Simulation summary

cubic indium sesquioxide, N_O-Ti_In, charge +1, spin 1/2, on the In site with 6 O at a mean 2.19 Å, about C1 symmetry, nucleus: In with 5 O at 2.18 to 2.21 Å and 1 N at 2.28 Å, 2.28 Å from the atom with the most spin
functional: hybrid DFT (HSE06)
remark: this charge is never the stable one; the isotropic part lacks core polarization
¹¹⁵In isotropic hyperfine constant: -122 MHz
anisotropic ¹¹⁵In hyperfine interaction constant b (A∥ = a + 2b): 2.07 MHz